Computed values

monoclinic Mg3SrC8 (space group Cm) by PBEsol (remark: doubtful: the cell and its end members may not have kept one structure) => energy of mixing from MgC2 and SrC2 in the C2/m structure 60.70 meV/atom